Simulation summary

When In3AlGa2N6 [#157] is calculated with rSCAN (remark: doubtful: it includes the strain energy of another functional's geometry), the enthalpy of mixing ΔH_mix from the P3m1 end members InGaN2 and InAlN2 is -1.420 meV per atom.